1. free-standing single layer of GaTe with one Te atom missing: rev-vdW-DF2 (remark: such values missed their lab check) transition level above valence band (+2/+1) -0.35 eV, transition level below conduction band (+2/+1) 1.81 eV, transition level relative to the vacuum level (+2/+1) -5.85 eV, transition level above valence band (+1/0) -0.10 eV, transition level below conduction band (+1/0) 1.56 eV, transition level relative to the vacuum level (+1/0) -5.60 eV
2. magnesium oxide (MgO), point defect Mnᵢ: DD-RSH-CAM (remark: a lower state may be missing; the guest may have taken a host atom's site; less sure for a partly filled d or f shell; the host's gap may be too wide; this method missed its lab check) transition level above valence band (+4/+3) 0.66 eV, transition level below conduction band (+4/+3) 7.87 eV
3. zinc oxide (ZnO), point defect V_Zn, net spin moment: 2 μB for charge 0, 1 μB for charge -1: r2SCAN (remark: this method missed its lab check) transition level above valence band (0/-1) 0.20 eV, transition level below conduction band (0/-1) 1.06 eV
4. O on B's site beside Cl on N's site in free-standing monolayer h-BN: HSE06 (remark: the same atoms are lower as another defect; such values missed their lab check) transition level above valence band (+1/0) 1.38 eV, transition level relative to the vacuum level (+1/0) -5.19 eV, transition level above valence band (0/-1) 3.30 eV, transition level relative to the vacuum level (0/-1) -3.26 eV